Computed values

## Cd2Zn3S4Se (I-4m2)
MACE-MPA-0 (machine-learned potential) results
remark: without LO-TO splitting
highest zone-center phonon: 299 cm⁻¹

## gadolinium disilicate (Gd2Si2O7) (#14), (010) facet, 16.5 Å film
DFT (r2SCAN) results
electron affinity: 2.22 eV